vdW-DF-cx run on Hf₂TaSe₆, isolated sheet (remark: doubtful) finished: mean density of states in a window of roughly ±0.4 eV centred on EF = 0.396 states/eV per atom
HSE run on Nb₂RuCo₃ (No. 194) finished: mean density of states in a window of roughly ±0.4 eV centred on EF = 0.633 states/eV per atom, spin polarisation near the Fermi level = 1.82 %, maximum spin magnetic moment on a single atom = 2.044 μ_B
mTASK run on RuRh₂Ga₃ (No. 164) finished: mean density of states in a window of roughly ±0.4 eV centred on EF = 0.200 states/eV per atom
HSE run on Mg6La2Si3 (P31m), neutral Si-on-Mg antisite (7-fold site), 66-atom cell finished: mean density of states in a window of roughly ±0.4 eV centred on EF = 0.190 states/eV per atom
N12 run on Ba₂MnN₄ (No. 69) (remark: doubtful) finished: mean density of states in a window of roughly ±0.4 eV centred on EF = 1.033 states/eV per atom, spin polarisation near the Fermi level = 6.44 %, maximum spin magnetic moment on a single atom = 1.287 μ_B
GAM run on Ni₅Cu₃In₄ (No. 156), Pt on the Cu site (next to 5 In and 9 Ni), 1 in 9 finished: mean density of states in a window of roughly ±0.4 eV centred on EF = 0.575 states/eV per atom
mBEEF run on NbWSnS₆, P on the S site (next to 2 Nb and 1 W) in a sheet, 1 in 30 finished: mean density of states in a window of roughly ±0.4 eV centred on EF = 0.269 states/eV per atom
r²SCAN run on RuRhCoAl₃ (No. 99), Ga on the Al site (next to 4 Rh and 4 Ru), 1 in 12 finished: mean density of states in a window of roughly ±0.4 eV centred on EF = 0.363 states/eV per atom
MGGAC run on Ga₄NPAs₂ (No. 25) (remark: doubtful: the average over energy may be far from the value at the Fermi level itself, and can even change the other way) finished: mean density of states in a window of roughly ±0.4 eV centred on EF = 0.017 states/eV per atom
GGA-PBEsol run on Sr₅Si₂As (No. 140), neutral vacant Sr site (8-fold site), 32-atom cell (remark: doubtful: it relaxed to a cell whose proportions differ from the given one's by over 8%) finished: mean density of states in a window of roughly ±0.4 eV centred on EF = 0.470 states/eV per atom
r²SCAN run on Zr₃GeSi (No. 12) finished: mean density of states in a window of roughly ±0.4 eV centred on EF = 0.683 states/eV per atom
BEEF-vdW run on HfPtSe₂Te₂ (No. 164), Bi on the Te site, 1 in 8 finished: mean density of states in a window of roughly ±0.4 eV centred on EF = 0.277 states/eV per atom
HSE run on trivanadium tetrasulfide (No. 176), I on the S site (4-fold site), 1 in 16 (remark: doubtful: the cell isn't fully relaxed) finished: mean density of states in a window of roughly ±0.4 eV centred on EF = 0.178 states/eV per atom
DFT-LDA run on MoRu₆Co₃ (No. 156), Ir on the Co site (next to 9 Co and 3 Mo), 16.7% Ir finished: mean density of states in a window of roughly ±0.4 eV centred on EF = 1.039 states/eV per atom, spin polarisation near the Fermi level = -5.45 %, total magnetic moment per cell = 5.56 μ_B, maximum spin magnetic moment on a single atom = 1.266 μ_B
r2SCAN+rVV10 run on MnCo₂Al₄ (No. 166), Hf on the Mn site, 1 in 6 finished: mean density of states in a window of roughly ±0.4 eV centred on EF = 0.415 states/eV per atom, spin polarisation near the Fermi level = -4.36 %, total magnetic moment per cell = 3.268 μ_B, maximum spin magnetic moment on a single atom = 3.360 μ_B
r2SCAN+rVV10 run on 1T-hafnium ditelluride (No. 164), Y on the Hf site, 1 in 9 (remark: doubtful) finished: mean density of states in a window of roughly ±0.4 eV centred on EF = 0.183 states/eV per atom
r²SCAN run on D022 tantalum trialuminide finished: mean density of states in a window of roughly ±0.4 eV centred on EF = 0.166 states/eV per atom
HSE run on TiFeSi (No. 62), neutral Fe-on-Si antisite, 24-atom cell finished: mean density of states in a window of roughly ±0.4 eV centred on EF = 0.205 states/eV per atom
r²SCAN run on CaSc4Se5 (C2/m), neutral Ca-on-Sc antisite (site 1 of 2), 30-atom cell finished: mean density of states in a window of roughly ±0.4 eV centred on EF = 0.447 states/eV per atom
HSE run on Nb₂Rh₉Zn (No. 123), neutral vacant Rh site (site 1 of 4), 48-atom cell finished: mean density of states in a window of roughly ±0.4 eV centred on EF = 0.551 states/eV per atom
r²SCAN run on AuSnSb (No. 216), Bi on the Sb site, 1 in 8 finished: mean density of states in a window of roughly ±0.4 eV centred on EF = 0.362 states/eV per atom
r2SCAN+D3(BJ) run on InBi (I4/m), neutral H interstitial, 24-atom cell finished: mean density of states in a window of roughly ±0.4 eV centred on EF = 0.456 states/eV per atom
WC run on BaPtGe (P213) finished: mean density of states in a window of roughly ±0.4 eV centred on EF = 0.300 states/eV per atom
r²SCAN run on La₃Pt₄Zn₄ (No. 12), Cd on the Zn site, 1 in 12 finished: mean density of states in a window of roughly ±0.4 eV centred on EF = 0.499 states/eV per atom
DFT-LDA run on In₅N₂PAs₂ (No. 44), neutral vacant In site (next to 2 As and 2 P), 30-atom cell finished: mean density of states in a window of roughly ±0.4 eV centred on EF = 0.287 states/eV per atom
v2-sregTM run on SnZr₂MoS₈ (No. 12), neutral Sn-on-Zr antisite, 24-atom cell finished: mean density of states in a window of roughly ±0.4 eV centred on EF = 0.368 states/eV per atom
HSE run on Cs₄Mg₂Pb₂AsP₃ (No. 42) finished: mean density of states in a window of roughly ±0.4 eV centred on EF = 0.163 states/eV per atom
r2SCAN-L run on Ti₄TaNb₃C₈ (No. 12), neutral vacant Ti site (site 1 of 2), 48-atom cell finished: mean density of states in a window of roughly ±0.4 eV centred on EF = 0.278 states/eV per atom
r2SCAN+D3(BJ)-ATM run on CaMg₈Pd₄ (No. 12) finished: mean density of states in a window of roughly ±0.4 eV centred on EF = 0.408 states/eV per atom
r²SCAN run on antiperovskite La3InN (Pm-3m), neutral La vacancy, 40-atom cell finished: mean density of states in a window of roughly ±0.4 eV centred on EF = 0.528 states/eV per atom
WC run on BaY₂S₃ (No. 12) finished: mean density of states in a window of roughly ±0.4 eV centred on EF = 0.377 states/eV per atom
r²SCAN run on PdCoGe (No. 189), neutral Co-on-Ge antisite (next to 3 Co, 2 Ge and 6 Pd), 27-atom cell (remark: not the ground state) finished: mean density of states in a window of roughly ±0.4 eV centred on EF = 0.520 states/eV per atom, spin polarisation near the Fermi level = -61.32 %, total magnetic moment per cell = 16.53 μ_B, maximum spin magnetic moment on a single atom = 2.118 μ_B